Simulation summary

Crystal; Symmetry; Theory; Result
Ca3 Sb4 Zn2; C2/m, No. 12; r²SCAN+rVV10; "Bader volume averaged over Ca sites 14.8 Å3; Bader volume averaged over Zn sites 17.8 Å3; Bader volume averaged over Sb sites 39.7 Å3"
MnTaS4; C2/m; r²SCAN+rVV10; "Bader volume averaged over Mn sites 9.5 Å3; Bader volume averaged over Ta sites 11.8 Å3; Bader volume averaged over S sites 24.1 Å3"
Ba2Ag2TeSF2; P4mm; r²SCAN; "Bader volume averaged over Ag sites 20.4 Å3; Bader volume averaged over Ba sites 24.9 Å3; Bader volume averaged over Te sites 37.1 Å3; Bader volume averaged over S sites 27.4 Å3; Bader volume averaged over F sites 15.0 Å3"
Co1 F1 Li2 O4 P1; Pnma, No. 62; r²SCAN+U; "Bader volume averaged over Li sites 3.2 Å3; Bader volume averaged over Co sites 9.2 Å3; Bader volume averaged over P sites 2.7 Å3; Bader volume averaged over O sites 14.6 Å3; Bader volume averaged over F sites 13.3 Å3"